crystal	symmetry	method	remark	result
HfO₈Ti₃	Cmmm	GGA-PBEsol	without LO-TO splitting	highest optical phonon frequency at Γ 799 cm-1
K₄S₄Sn	P4̄3m	WC	-	calculated E_gap 1.76 eV